DFT results

| formula | space group | system | theory | remark | result |
|---|---|---|---|---|---|
| rocksalt MgO | - | N–vacancy complex (N_O–V_Mg), charge: -2 e, electron spin: 1/2, point group: ~C4v | r2SCAN on HSE06 geometries | - | total magnesium spin population 0.05 electrons; total nitrogen spin population 0.84 electrons; total oxygen spin population 0.12 electrons |
| beta-Si₃N₄ | P6₃/m, No. 176 | Mg–vacancy complex (Mg_Si–V_N), 0 charge state, spin-1/2, at the N site with 3 Si neighbors at an average distance of 1.73 Å, near-Cs symmetry | PBEsol on HSE06 geometries | this charge is never the stable one | total magnesium spin population 0.11 electrons; total nitrogen spin population 0.38 electrons; total silicon spin population 0.51 electrons |